DFT results

cubic AgBC4N4 (silver tetracyanoborate) (No. 215) by PBEsol (remark: doubtful) -> harmonic mean of the directional hole effective masses 3.954 mₑ